Simulation summary

formula; symmetry; case; functional; remark; result
4H-Ag; P63/mmc; r2SCAN structure; r2SCAN + SOC; -; "product of bulk resistivity and electron mean free path for current along a, with constant mean free path 8.49 ×10⁻¹⁶ Ω m²; ρ₀λ product along c (constant mean free path approximation) 8.85 ×10⁻¹⁶ Ω m²; ρλ (constant λ, from direction-averaged σ) 8.61 ×10⁻¹⁶ Ω m²"
Cl_O substitution in the W(110)/amorphous SiO₂/W(110) sandwich containing 1.8 extra O per nm²; -; 2.2 Å from the electrode's outer plane at interface 1, at a site bonded to 1 Si + 2 W, 8.8×10¹³ per cm²; LAK; "one site in one model; the defect moves or rebonds away from this site; only its sign was checked against measurements"; electron barrier shift (positive for an increase in effective work function) 0.16 eV
free pair of neutral rubidium and thallium atoms; -; lowest electronic state found, positive if the Tl end is positive; scalar-relativistic r2SCAN; -; "dipole moment at a separation of 0.35 Å -2.53 D; dipole moment at a separation of 0.4 Å -3.55 D; dipole moment at a separation of 0.45 Å -0.04 D; dipole moment at a separation of 0.5 Å 0.81 D; dipole moment at a separation of 0.6 Å -2.24 D; dipole moment at a separation of 0.7 Å -5.92 D"
interstitial Se atom inside a free-standing 2H-WSe₂ monolayer at +4% biaxial strain; -; -; r2SCAN+rVV10; "the same atoms are lower as another defect; not checked against measurements"; binding energy of the free neutral atom to the sheet (positive if bound) -1.26 eV
Pt(111) (clean surface); -; "reaction [C2H3O2]* + MoCl5 → Cl* + [C2H3O2]MoCl4* at a full inhibitor layer of acetic acid (bound by AcOH → C2H3O2* + ½ H2; 7.2 per nm²), 1.67 nm² cell, gas at 10 Pa"; transition-state theory on r2SCAN+rVV10; "not checked against measurements; a product has no bond to the surface, and might desorb; an unconfirmed saddle; each molecule is taken to wait as the bound ion; the adsorbed precursor is ionized, so this holds only at about one per cell; with estimated vibrations"; "log10 of the net rate per site in s⁻¹ at 250 °C, ignoring competing reactions -16.5; log10 of the net rate per site in s⁻¹ at 400 °C, ignoring competing reactions -12.5; log10 of the net rate per site in s⁻¹ at 550 °C, ignoring competing reactions -10.4"
single water molecule incorporated molecularly or as two hydroxyl groups in amorphous InGaZnO₄ with a low density of 4.75 g cm⁻³; -; at a site beside a void where it rests at charge 0 as two hydroxyls, with O bonded to Zn at 2.00 Å, In at 2.30 Å, In at 2.51 Å, and O bonded to Zn at 2.01 Å, In at 2.19 Å; DD-PBE0; "a learned potential made the glass; not checked against measurements, and a related check on crystals missed; one site in one model"; E(2 OH) − E(intact molecule) -0.14 eV
Cu(111) (clean surface); -; "reaction HfCp(NMe2)3 → C11H22HfN3* + H* (by C-H scission; HfCp(NMe2)3 = (cyclopentadienyl)tris(dimethylamido)hafnium) at a full inhibitor layer of iodoethane (bound by EtI → C2H5* + I*; 2.7 per nm²), less one molecule per cell,, 1.48 nm² cell"; optB88-vdW//r2SCAN+rVV10; "not checked against measurements; a product has no bond to the surface, and might desorb"; ΔEr for forming the adsorbed products from the non-interacting reactants -0.68 eV
LiNbO3-type LiO₃Ta; -; interstitial chlorine atom, with the pure elements as reservoirs; HSE06 hybrid DFT; "a lower state may be missing; the guest may have taken a host atom's site; not checked against measurements"; "E_form at the VBM (q = +3) -2.15 eV; E_form at the VBM (q = +1) 1.66 eV"
clean α-Al₂O₃(0001) surface; -; "N atom (bonded to 2 C and Zr, and to Al of the surface; one of 2 alike) of intact adsorbed ZrCp(NMe2)3, coverage 0.73 per nm²"; r2SCAN+rVV10; "partly dissociated, with a bond stretched by over 18%; at best metastable, as a reacted form is lower"; "shortest N–C bond length 1.47 angstrom; d_max(N–C) 1.48 angstrom; nitrogen–zirconium bond length 2.37 angstrom; r(N_ads–Al_surf) 1.91 angstrom; vertical distance above the highest heavy atom of the adsorbate-free surface 2.2 angstrom"
amorphous oxide with a metal composition of In:Ga:Zn = 10:1:1; -; "O atom (bonded to 3 In and 1 Zn; 3.14 Å from the defect) at an O vacancy holding one H (charge +1; as H on metal; the missing O was bonded to 4 In; nearest metals In at 2.2 Å, In at 2.2 Å, In at 2.5 Å, In at 3.1 Å and Zn at 3.4 Å)"; LAK on r2SCAN geometries; "such values missed their lab check; a learned potential made the glass"; ¹⁷O C_Q 1.93 MHz
CaF₂; Fm3̄m; sulfur on the fluorine site; r2SCAN with HSE06 band edges; "an unsure finite-size correction; the carriers may be the host's own; a charge may not be stable; the host's gap may be too narrow; this method missed its lab check"; "charge-state transition level (+5/+3) referenced to the VBM 1.04 eV; charge-state transition level (+5/+3) under the CBM 8.41 eV"
gas-phase dissociation Ti(NH2)3(NMe2) → Ti(NH2)3 + NMe2; -; -; B2GP-PLYP-D3(BJ)//ωB97X-D3(BJ); not checked against measurements; BDE at 0 K 3.38 eV
W(110) (clean surface); -; "reaction [C4H4N]* + Mo(CO)6 → [C4H4N]Mo(CO)5* + CO at a full inhibitor layer of pyrrole (bound by pyrrole → C4H4N* + ½ H2; 4.7 per nm²), less one molecule per cell,, 1.48 nm² cell"; rev-vdW-DF2//r2SCAN+rVV10; "not checked against measurements; from a constrained structure, not a true saddle"; "transition-state level, with the zero of energy at the separated reactants 2.74 eV; activation barrier from the adsorbed state 3.48 eV"
gaseous SF2⁻; -; doublet, anion of: sulfur difluoride; ωB97X-D3(BJ); -; zero-point vibrational energy 0.063 eV
reaction Ir(C2H4)2Cp(g) + 1/2 H2(g) → Ir(s) + CpH(g) + 2 C2H4(g); -; -; CCSD(T) with measured sublimation enthalpies; -; enthalpy change of the reaction at 298 K 0.28 eV
reaction Ti(N(CH3)2)* → Ti* + N(CH3)2* on Si-terminated C49-TiSi2(021) (axes a < c < b); -; -; harmonic transition-state theory on r2SCAN+rVV10//rev-vdW-DF2; the same calculation in rev-vdW-DF2 missed its lab check on barriers; "log10 kf(200 °C) in s⁻¹ -3.1; log10 kf(300 °C) in s⁻¹ -0.5; log10 kf(400 °C) in s⁻¹ 1.2; log10 kb (s⁻¹ per site, unit coverages) at 300 °C 3.5"
amorphous SiO₂ with 4.1 OH/nm²; -; "reaction O-[C3H9Si]* + HfCp(NMe2)3 → O-Hf(C5H5)(NMe2)2* + [C3H9Si]NMe2 (HfCp(NMe2)3 = (cyclopentadienyl)tris(dimethylamido)hafnium) at a full inhibitor layer of (dimethylamino)trimethylsilane (bound by SiMe3(NMe2) + H* → SiC3H9* + C2H7N; 2.8 per nm²), less one molecule per cell,, 1.45 nm² cell, gas at 10 Pa"; transition-state theory on r2SCAN+rVV10; "not checked against measurements; one patch of a glass that a learned potential made; the slab has a lower form; with estimated vibrations"; "log10 of the net rate per site in s⁻¹ at 150 °C, ignoring competing reactions -26.5; log10 of the net rate per site in s⁻¹ at 250 °C, ignoring competing reactions -22.1; log10 of the net rate per site in s⁻¹ at 350 °C, ignoring competing reactions -19.2"
an extra Na atom in amorphous SiBCN with 8% H; -; charge +1, mean over cells; RPA on r2SCAN's orbitals; "not checked against measurements; the glass is a bond-switching model; the guest binds to a flaw of the glass in some cells; from 1 of 3 cells"; change in the 10 Å migration barrier from the lowest site, relative to r2SCAN -0.01 eV
N_O at the 180° (100) domain wall in tetragonal PbTiO₃; -; with a and b clamped to SrTiO3, charge -1, defect at (0.5, 0.5, 0) of the non-polar parent's cell, one defect per 65 Å² of wall; r2SCAN on r2SCAN+rVV10 geometries; "not checked against measurements; uncorrected for its images' field, which can attract the wall"; "binding energy of the defect to the domain wall, positive for attraction 0.152 eV; unsigned energy difference of the defect between the two domains 0.001 eV"
defect complex V_O + 2 F near the heterointerface of an amorphous HfO₂ film on amorphous In₂O₃; -; 2.0 Å into the amorphous HfO2 from interface 1; r2SCAN meta-GGA; "one site in one model; the glass itself may hold the carrier; the same calculation in HSE06 missed its lab check"; thermodynamic transition level ε(+1/0) relative to the valence band maximum of amorphous In₂O₃ 0.26 eV
amorphous SiBCN containing 8 atomic percent hydrogen (modeled as Si₂₈B₂₄N₅₄C₈H₁₀); -; reaction Si-C + H2O → Si-OH + H-C of one molecule with one Si-C bond, at one 1.9 Å bond picked as typical, with the attacked Si bonded to 2 N and 2 C, and the leaving C to 2 B and 2 Si at angles of 95°, 115° and 130° to the bond, in the product; r2SCAN+rVV10; "the glass is a bond-switching model; other bonds change too; the attacked bond doesn't fully break"; "distance between the attacked Si and the leaving C 2.17 angstrom; Si···O separation of the attacked centre and the guest molecule's O 1.86 angstrom; internuclear distance r from the transferred H to the O of the attacking molecule 2.48 angstrom; r(leaving C···transferred H) 1.13 angstrom"
Si dangling bond (backed by three C) with N in place of the Si near the interface of Al2O3 on 4H-SiC(0001); -; 0.9 Å into the 4H-SiC from interface 1, the Si face, (0001), of 4H-SiC against Al2O3; r2SCAN meta-GGA; "one site in one model; shallow levels aren't counted"; "q(EF = E_VBM), 4H-SiC 1 e; defect charge state with the Fermi level at the conduction band edge of 4H-SiC -1 e"
reaction CoH(tmeda)Cl* + H* → Co(tmeda)Cl* + H2* on Al/Co-terminated CoAl(110); -; tmeda: tetramethylethylenediamine; optB88-vdW//rev-vdW-DF2; "this method puts whole depositions too far uphill; the program warned about an electronic state"; reaction energy at infinite separation of the adsorbed species 1.30 eV
beta-CSi; -; vanadium on the carbon site; r2SCAN meta-GGA; -; "Bader charge of the V atom in charge state +3 0.95 e; Bader charge of the V atom in charge state +2 0.84 e; Bader charge of the V atom in charge state +1 0.76 e; Bader charge of the V atom in charge state 0 0.59 e"